Calculations on cation-deficient wurtzite Al<sub>0.75</sub>Sc<sub>0.25</sub>N with 2.08% of cation sites vacant to compensate Si on 6.25% of cation sites ((0001) film at -2% biaxial strain, one quasi-random Al32Sc12Si3N48 cell) with r2SCAN+rVV10 (remark: not checked against measurements) yield a longitudinal sound speed along c at open circuit of 9.63 km/s.
With PBEsol, we obtain for strontium-doped wurtzite ZnO (16.7% of cation sites) (stress-free, one quasi-random Zn40Sr8O48 cell) (remark: not checked against measurements) a longitudinal sound speed along c at open circuit of 5.66 km/s.
With r2SCAN+rVV10, we obtain for B-doped wurtzite AlN with B on 25% of cation sites, filling adjacent (0001) planes one after another (stress-free, Al36B12N48 cell) a longitudinal sound speed along c at open circuit of 11.86 km/s.
With PBEsol, we obtain for scandium-doped wurtzite GaN (25% of cation sites) (stress-free, one quasi-random Ga36Sc12N48 cell) (remark: not checked against measurements) a longitudinal sound speed along c at open circuit of 7.16 km/s.
Calculations on wurtzite AlN with Y on 16.7% of the cation sites ((0001) film at +1% biaxial strain, one quasi-random Al40Y8N48 cell) with r²SCAN (remark: not checked against measurements) yield a longitudinal sound speed along c at open circuit of 9.18 km/s.
Calculations on wurtzite-structure GaN containing 16.7 at.% magnesium and 8.33 at.% niobium relative to total cations (stress-free, one quasi-random Ga36Mg8Nb4N48 cell) with LDA (remark: not checked against measurements) yield a longitudinal sound speed along c at open circuit of 7.56 km/s.
With LDA, we obtain for wurtzite AlN with Zr on 6.25% of the cation sites and compensating vacancies on 2.08% of the cation sites ((0001) film at +2% biaxial strain, one quasi-random Al44Zr3N48 cell) (remark: not checked against measurements) a longitudinal sound speed along c at open circuit of 9.50 km/s.
Calculations on gallium-doped wurtzite Al<sub>0.75</sub>Sc<sub>0.25</sub>N (16.7% of cation sites) ((0001) film at 0% biaxial strain, one quasi-random Al28Sc12Ga8N48 cell) with r2SCAN+rVV10 (remark: not checked against measurements) yield a longitudinal sound speed along c at open circuit of 8.83 km/s.
Calculations on wurtzite-type AlN with La substituting 16.7% of the cations in c-axis-oriented columns (stress-free, Al40La8N48 cell) with PBEsol yield a longitudinal sound speed along c at open circuit of 9.13 km/s.
Calculations on cation-deficient wurtzite ZnO with 4.17% of cation sites vacant to compensate Hf on 4.17% of cation sites (stress-free, one quasi-random Zn44Hf2O48 cell) with PBEsol (remark: not checked against measurements; the gap is narrow, which makes responses unsure) yield a longitudinal sound speed along c at open circuit of 5.30 km/s.
With HSE06, we obtain for wurtzite-structure AlN containing 12.5 at.% beryllium and 12.5 at.% titanium relative to total cations (stress-free, one quasi-random Al36Be6Ti6N48 cell) a longitudinal sound speed along c at open circuit of 9.84 km/s.
With HSE06, we obtain for wurtzite-structure AlN containing 25 at.% magnesium and 12.5 at.% tantalum relative to total cations (stress-free, one quasi-random Al30Mg12Ta6N48 cell) a longitudinal sound speed along c at open circuit of 7.88 km/s.